First-principles data

## 6-atom Mg cluster on Ru(0001) covered by a full monolayer of H in fcc hollow sites, lowest form found, unreacted with the surface
RPBE results
remark: the same calculation in r2SCAN+rVV10 missed its lab check
−E_form per atom of the adsorbed cluster, relative to isolated adatoms (positive = stable): 0.28 eV
E_detach (one atom to an isolated adatom): 0.43 eV
formation energy per metal atom (reference: bulk metal): 0.16 eV
Eb = (E_slab + n E_atom − E_cluster/slab)/n: 1.18 eV
ΔE of fission into supported clusters of size 4 and 2: 0.48 eV
ΔE of fission into supported clusters of size 3 and 3: 0.07 eV

## ZB GaAs, sulfur-gallium pair (S_As–Ga_As), charge +1, spin 1, about Cs symmetry, nucleus: Ga with 3 As at 2.44 to 2.47 Å and 1 Ga at 2.52 Å, 2.52 Å from the atom with the most spin
hybrid DFT (HSE06) results
remark: the ground state is unsure; the isotropic part lacks core polarization
⁶⁹Ga A-tensor eigenvalue of least magnitude: 96.5 MHz
gallium-69 hyperfine parameter along the principal axis of second-strongest coupling: 98.2 MHz
⁶⁹Ga A-tensor eigenvalue of largest magnitude: 172 MHz

## anatase TiO2, nitrogen replacing oxygen (N_O), net spin 1 μB at charge +6 and 0 μB at charge +5, in a metastable form at charge +5
hybrid DFT (HSE06) results
remark: it has rearranged away from the named sites; one charge is never the lowest (negative U); an unsure charge correction
offset ΔQ of the potential energy curve minima for charge states +6 and +5: 3.49 amu^½ Å
ΔR_max between charge states +6 and +5: 0.37 Å

## polar orthorhombic (Pca21) Hf0.75Zr0.25O2 with Ba on 6.25% of the cation sites and compensating vacancies on 3.12% of the O sites, stress-free, one quasi-random Hf23Zr7Ba2O62 cell, uniform polarization reversal with oxygen crossing the cation planes, through Pbcm
HSE06 on r2SCAN+rVV10 geometries results
remark: not checked against measurements
energy barrier for polarization reversal: 152.3 meV per formula unit

## a-In-Ga-O (cation ratio In:Ga = 1:1), O atom (bonded to 3 In and 1 Ga at 1.90 to 2.29 Å), defect-free, quenched sample 8
HSE06 on r2SCAN geometries results
remark: such values missed their lab check; a learned potential made the glass
electric quadrupole coupling constant C_Q of the O-17 nucleus: 2.44 MHz

## a-Ga-Zn-O (cation ratio Ga:Zn = 5:1), O atom (bonded to 3 Ga; 2.97 Å from the defect) at an O vacancy holding one H (charge +1; as H on metal; the missing O was bonded to 3 Ga; nearest metals Ga at 1.9 Å, Ga at 2.0 Å, Ga at 2.3 Å, Ga at 3.4 Å and Ga at 3.4 Å)
DFT (r2SCAN) results
remark: not checked against measurements; a learned potential made the glass; without the cell's charged background, about 0.2 eV higher per unit of positive charge; with the core hole its sign may differ
initial-state ΔBE(O 1s) vs. the O mean in the defect-free film: 0.14 eV
defect-induced initial-state shift in the O 1s binding energy of the same atom: -0.11 eV

## dissociation of adsorbed TiF4 into TiF3* and F* on Al-terminated Al3Ti(110) bearing 5.7 C2H5 per nm², 1.4 nm² cell
optB88-vdW//rev-vdW-DF2 results
remark: the same calculation in rev-vdW-DF2 missed its lab check on clean surfaces' barriers; the barrier may be too high, as the path starts above the reactants' lowest state; the saddle has no imaginary mode on a rigid slab; the layer rearranges into a higher form than its reference, and a lower one may exist
change in transition-state energy from the clean surface, with both energies relative to the gas: 1.40 eV

## bulk solid MgCl2 in R-3m, etch reaction MgCl2(s) + 2 CNCH3(g) → MgCl2(CNCH3)2(g)
ωB97M-V//r2SCAN+rVV10 results
remark: only r2SCAN+rVV10 has a lab check's verdict
overall energy of reaction per atom etched: 0.90 eV

## wurtzite GaN, vacancy-boron pair (V_Ga–B_Ga), charge -3, C1 symmetry, further mode above the host's phonon bands: the highest of 2 calculated, largest on an N with 3 Ga as neighbours
DFT (r2SCAN) results
remark: the defect has a further local mode, which wasn't calculated; further local modes may be missing
ω_harm: 804 cm^-1

## reconstructed clean monoclinic HfO2(001) after O → 2 Cl replacement at a density of 2.8 per nm², recoil ejection of HfCl2 from the surface, kick along the outward normal to the group HfCl2 as a whole with ligands that it shared with its neighbours, which has 3 Hf-O and 2 Cl-Hf bonds to the surface and whose Hf lies 2.27 Å below the highest atom, 1.06 nm² cell at 0 K, one trajectory after a recoil of 11.56 eV, the departing fragment being the kicked atoms with any ligands that hung on them, less any that have broken away
r2SCAN molecular dynamics results
remark: may be off, as the trajectory didn't conserve energy well
rise of the leaving fragment at t = 245.04 fs: 3.51 Å
rise of the leaving fragment at t = 317.03 fs: 4.00 Å

## SiO2 on (001) silicon, O dangling bond (backed by one Si) with added OH (charge 0; 3.0 Å into the amorphous SiO2 from the interface; nearest its centre are O at 0.5 Å, H at 0.9 Å and O at 1.1 Å) in a stack
PBEsol on HSE06 geometries results
remark: atoms' shifts narrowly missed their lab check; one small model of the interface
O 1s ΔBE due to the defect (initial state, single atom, r = 3.7 Å from the defect centre): 0.02 eV
O 1s ΔBE due to the defect (initial state, single atom, r = 4.1 Å from the defect centre): -0.07 eV
Si 2p ΔBE due to the defect (initial state, single atom, r = 4.4 Å from the defect centre): 0.06 eV
O 1s ΔBE due to the defect (initial state, single atom, r = 4.4 Å from the defect centre): 0.03 eV
O 1s ΔBE due to the defect (initial state, single atom, r = 4.5 Å from the defect centre): 0.04 eV
Si 2p ΔBE due to the defect (initial state, single atom, r = 4.6 Å from the defect centre): 0.05 eV

## F-terminated m-ZrO2(-111) (18.0 F nm⁻²), reaction Zr* + F* + CH3COOH(g) → Zr(CH3COO)* + HF(g) at a top Zr atom (originally bonded to 6 F; already out on the surface, 6.4 Å from its lattice site), in a rebuilt form of the surface, 1.33 nm² cell
ωB97M-V//r2SCAN+rVV10 results
remark: not checked against measurements; the surface has many rebuilt forms, and lower ones may exist; the surface is metastable, as it has a lower form
ligand uptake energy (negative = exothermic): -0.65 eV